Computed values

Crystal; Space group; System; Functional; Remark; Conduction-band effective mass [m_e]
Cs2PbSnBr6; Fm-3m; +0.8% uniaxial strain along [001]; revTPSS; doubtful: the result may have an error that comes from the set-up or the analysis; 0.19
Zr3GeO8; Pmmm; -; r2SCAN; -; 0.39